Q: What does transition-state theory on HSE06-D3(BJ)//r2SCAN+rVV10 give for the reaction APTES → C9H22NO3Si* + H* (by N-H scission, opening one of the surface's Si-O bonds; APTES = (3-aminopropyl)triethoxysilane) on methylated a-SiO2 representing SiOCH, with surface densities of 2.8 nm⁻² for Si-CH3 and 1.4 nm⁻² for OH (at a gas pressure of 10 Pa, in a 1.45 nm² simulation cell) (remark: r2SCAN+rVV10 missed its lab check on sticking probabilities; one patch of a glass that a learned potential made; the slab may have a lower form; with estimated vibrations)?
A: The log10 of the first-order rate constant for reaction of the adsorbed species, in s⁻¹, at 250 °C is -1.2.